DFT results

Compound	System	Theory	Remark	Minimum nonbonded Cl(ads)···Al(surf) distance [Å]	Largest Si-Si bond length change, adsorbed minus free molecule [Å]	Largest Δd(Si-Cl) on adsorption [Å]
Si₂Cl₆/NiAl(110), clean surface	molecularly adsorbed at 1.08 per nm²	r2SCAN+rVV10	at best metastable, as a reacted form is lower in r2SCAN+rVV10	3.59	0.030	0.005